{"compound": "Cl adsorbed on clean Si(100)-p(2×2) with tilted dimers, 3.4 atoms/nm²", "system": "removal of one surface atom as SiCl2(g), 1.18 nm² surface cell", "method": "HSE06//r2SCAN+rVV10", "remark": "not checked against measurements; an upper bound", "removal energy of the most easily removed site found, with surface species providing any ligands [eV]": 5.10}
{"compound": "rearranged form of bare C54-TiSi2(001), after adsorbing 11.5 Cl per nm²", "system": "removal of one surface atom as TiCl3(g), 1.57 nm² surface cell", "method": "r2SCAN+rVV10", "remark": "not checked against measurements; a rebuilt layer, which a real surface needn't reach; an upper bound", "removal energy of the most easily removed site found, with surface species providing any ligands [eV]": 2.04}
{"compound": "initially bare β-Si3N4(10-10), after adsorbing 6.8 HCl per nm²", "system": "removal of one surface atom as NH3(g), 1.32 nm² cell", "method": "HSE06//r2SCAN+rVV10", "remark": "not checked against measurements; a rebuilt layer, which a real surface needn't reach; an upper bound", "removal energy of the most easily removed site found, with surface species providing any ligands [eV]": 5.47}
{"compound": "HF-covered InP(110) (2.0 HF/nm², initially bare)", "system": "removal of one surface atom as InF3(g), 1.47 nm² surface cell", "method": "HSE06//r2SCAN+rVV10", "remark": "not checked against measurements; a rebuilt layer, which a real surface needn't reach; an upper bound", "removal energy of the most easily removed site found, with surface species providing any ligands [eV]": 3.74}
{"compound": "initially bare NiAl(110), after adsorbing 17.3 F per nm²", "system": "removal of one surface atom as AlF3(g), 0.92 nm² cell", "method": "r2SCAN+rVV10", "remark": "not checked against measurements; a rebuilt layer, which a real surface needn't reach; an upper bound", "removal energy of the most easily removed site found, with surface species providing any ligands [eV]": 3.11}
{"compound": "N-covered Mo(110) at a coverage of 3.6 N atoms/nm², starting from the clean surface", "system": "removal of one surface atom as Mo(g), 0.84 nm² surface cell", "method": "r2SCAN+rVV10", "remark": "not checked against measurements; an upper bound", "removal energy of the most easily removed site found, with surface species providing any ligands [eV]": 7.25}
{"compound": "O-covered Al(110) at a coverage of 8.9 O atoms/nm², starting from the clean surface", "system": "removal of one surface atom as AlO(g), 0.90 nm² surface cell", "method": "r2SCAN+rVV10", "remark": "not checked against measurements; a rebuilt layer, which a real surface needn't reach; an upper bound", "removal energy of the most easily removed site found, with surface species providing any ligands [eV]": 6.42}
{"compound": "hydroxylated m-HfO2 (001) surface, bridging OH density 7.6 nm⁻², following replacement of 5.7 OH nm⁻² by F", "system": "removal of one surface atom as HfF4(g), 1.05 nm² surface cell", "method": "r2SCAN+rVV10", "remark": "not checked against measurements; an upper bound", "removal energy of the most easily removed site found, with surface species providing any ligands [eV]": 6.40}
{"compound": "initially bare anatase TiO2(101), after replacing 1.7 O per nm² by 2 Br each", "system": "removal of one surface atom as TiBr4(g), 1.16 nm² cell", "method": "r2SCAN+rVV10", "remark": "not checked against measurements; an upper bound", "removal energy of the most easily removed site found, with surface species providing any ligands [eV]": 6.93}
{"compound": "Ir(111), with a quarter layer of O in fcc hollows (2×2), after adsorbing 7.9 Cl per nm²", "system": "removal of one surface atom as IrCl3(g), 1.02 nm² cell", "method": "r2SCAN+rVV10", "remark": "not checked against measurements; an upper bound", "removal energy of the most easily removed site found, with surface species providing any ligands [eV]": 4.13}
{"compound": "initially bare Ru(0001), after adsorbing 11.9 F per nm²", "system": "removal of one surface atom as RuF5(g), 0.76 nm² cell", "method": "r2SCAN+rVV10", "remark": "not checked against measurements; an upper bound", "removal energy of the most easily removed site found, with surface species providing any ligands [eV]": 6.59}
{"compound": "initially bare wurtzite ZnO(10-10), after adsorbing 4.5 HCl per nm²", "system": "removal of one surface atom as H2O(g), 1.34 nm² cell", "method": "RPBE//r2SCAN+rVV10", "remark": "not checked against measurements; an upper bound", "removal energy of the most easily removed site found, with surface species providing any ligands [eV]": 1.57}